| formula | space group | method | shear modulus [GPa] | modulus of elasticity in tension [GPa] | Poisson's ratio ν | D_calc [g/cm^3] | incompressibility K [GPa] | universal elastic anisotropy index |
|---|---|---|---|---|---|---|---|---|
| hexagonal Co2La2Te | P6_3/mmc | r²SCAN | 29.5 | 77.4 | 0.31 | 6.77 | 68.1 | 0.13 |